Calculated properties

With transition-state theory on RPBE with PBEsol's prefactor, we obtain for an isolated Sn adatom at the A step of stepped Hf(0001) (square microfacet) (remark: the same calculation in r2SCAN+rVV10 missed its lab check on barriers; the slab's magnetism may be an artefact; only a scale, as the barrier is under 3 kT) a rate per path of hopping on the terrace (400 °C) of 1.1e+11 s⁻¹. Calculations on an isolated Fe adatom at the A step of stepped Au(111) (square microfacet) with transition-state theory on r2SCAN+rVV10 (remark: this method missed its lab check on barriers; the adatom is metastable, as it's lower once it enters or rearranges the surface; only a scale, as the barrier is under 3 kT) yield a rate per path of hopping on the terrace (250 °C) of 2.3e+11 s⁻¹ and a rate per path of hopping on the terrace (400 °C) of 3.8e+11 s⁻¹.